Q: What does PBE0 give for HfSnSe4 (#164) (+2% biaxial strain in the (0001) plane, other dimensions held)?
A: The computed lowest direct bandgap is 2.519 eV.

Q: What does EAM (force field) give for R-phase NiTi (#147) (+1% uniaxial strain along [0001]) (remark: doubtful)?
A: The strain-induced change in total energy is 0.957 meV atom⁻¹ and the uniaxial stress (+ tensile, − compressive) is 2.137 GPa.

Q: What does DFT-r2SCAN give for V6CSb (#148)?
A: The electronic density of states near the Fermi level (within about 0.2 eV) is 0.890 states/eV per atom.

Task: estimate the DFT-PBEsol result for SrPd2AsP3 (#44) (+1.6% biaxial strain in the (010) plane, other dimensions held).
Answer: computed Eg 0.0 eV